a-SiC:H (42 at.% H, Si40C44H60), reaction Si-CH3 + HCl → Si-Cl + CH4 of one molecule with one Si-CH3 bond, at one 1.89 Å bond picked as typical, with the attacked Si bonded to 3 C and 1 Si, and the leaving C to 3 H and 1 Si at angles of 107°, 107° and 119° to the bond by r²SCAN on r²SCAN+rVV10 geometries (remark: barely checked against measurements; the glass is a bond-switching model; probably about 0.2 eV too low, to judge by coupled cluster on molecules; the highest of 2 saddles) => TS energy (relative to the isolated molecule and bare glass) 1.84 eV, E_TS − E(lowest state of the molecule beside the bond) 2.09 eV
amorphous Si2N2O network, reaction Si-O + HF → Si-F + H-O of one molecule with one Si-O bond, at one 1.61 Å bond picked as typical, with the attacked Si bonded to 3 O and 1 N, and the leaving O to 2 Si at an angle of 122° to the bond by r²SCAN on r²SCAN+rVV10 geometries (remark: barely checked against measurements; a learned potential made the glass; other bonds change too; probably about 0.2 eV too low, to judge by coupled cluster on molecules; the highest of 2 saddles; the attacked bond doesn't fully break) => TS energy (relative to the isolated molecule and bare glass) 1.51 eV, E_TS − E(lowest state of the molecule beside the bond) 1.73 eV